Simulation summary

Formula & Symmetry & Method & Result & measured \\
\hline
Ti$_3$W$_2$MoB$_4$ & Amm2 & r2SCAN & calculated density 9.56 g/cc; decomposition energy ΔE$_d$ (compound minus competing phases) 41 meV atom⁻¹; energy of cohesion 6.72 eV/atom; electronic density of states at the Fermi level N(E$_F$) 0.32 per eV per atom & - \\
LiZrPd$_6$ & Fm$\bar{3}$m & r2SCAN & calculated density 9.98 g/cc; decomposition energy ΔE$_d$ (compound minus competing phases) 53 meV atom⁻¹; energy of cohesion 4.50 eV/atom; electronic density of states at the Fermi level N(E$_F$) 0.94 per eV per atom & - \\
La$_3$NiPt & R3 & r2SCAN & calculated density 8.30 g/cc; decomposition energy ΔE$_d$ (compound minus competing phases) 33 meV atom⁻¹; energy of cohesion 5.05 eV/atom; electronic density of states at the Fermi level N(E$_F$) 0.96 per eV per atom & - \\
MgC$_2$ & P4$_2$/mnm & r2SCAN & calculated density 2.10 g/cc; decomposition energy ΔE$_d$ (compound minus competing phases) 310 meV atom⁻¹; energy of cohesion 5.34 eV/atom & density = 2.07 g/cm³ (tetragonal) \\
Rh$_{31}$Sb & Pm$\bar{3}$m & r2SCAN & calculated density 12.36 g/cc; decomposition energy ΔE$_d$ (compound minus competing phases) 19 meV atom⁻¹; energy of cohesion 5.34 eV/atom; electronic density of states at the Fermi level N(E$_F$) 1.29 per eV per atom & - \\
NbSi & Pnma & r2SCAN & calculated density 6.54 g/cc; decomposition energy ΔE$_d$ (compound minus competing phases) 59 meV atom⁻¹; energy of cohesion 6.13 eV/atom; electronic density of states at the Fermi level N(E$_F$) 0.54 per eV per atom & - \\
ZrAu & P4/mmm & r2SCAN+rVV10 & calculated density 12.35 g/cc; decomposition energy ΔE$_d$ (compound minus competing phases) 74 meV atom⁻¹; energy of cohesion 5.42 eV/atom; electronic density of states at the Fermi level N(E$_F$) 0.85 per eV per atom & - \\
Gd$_4$Ni$_3$C$_5$ & C2/m & r2SCAN & calculated density 7.99 g/cc; decomposition energy ΔE$_d$ (compound minus competing phases) 30 meV atom⁻¹; energy of cohesion 6.04 eV/atom; electronic density of states at the Fermi level N(E$_F$) 0.40 per eV per atom & - \\